Calculated properties

α-aluminium fluoride, As substituting for F (AsF) | r²SCAN | d<sub>NN</sub>(As–Al) at q = -2: 2.25 Å | off-centre displacement of the As atom at charge -2: 1.05 Å